Simulation summary

Formula  Case  Theory  Remark  Result
perovskite SrZrO3 with 1 Al for Zr and 1 interstitial H in 8 formula units  lowest arrangement found, stress-free, space group P1, pseudocubic axes a ≤ b ≤ c  PBEsol on r²SCAN+rVV10 geometries  not checked against measurements  average strontium Born charge along a 2.48 e; mean Born charge of strontium in the b direction 2.54 e; site-averaged BEC of Sr along c 2.55 e; average zirconium Born charge along a 5.89 e; mean Born charge of zirconium in the b direction 5.45 e; site-averaged BEC of Zr along c 5.84 e
SrTiO3-based perovskite alloy with 4 Na on the Sr sublattice and 4 Ta on the Ti sublattice per 8 formula units  one SQS realization, zero-stress geometry, s.g. P1, a ≤ b ≤ c in pseudocubic notation  PBEsol on r²SCAN+rVV10 geometries  not checked against measurements  average strontium Born charge along a 2.44 e; mean Born charge of strontium in the b direction 2.46 e; site-averaged BEC of Sr along c 2.59 e; average sodium Born charge along a 1.13 e; mean Born charge of sodium in the b direction 1.14 e; site-averaged BEC of Na along c 1.12 e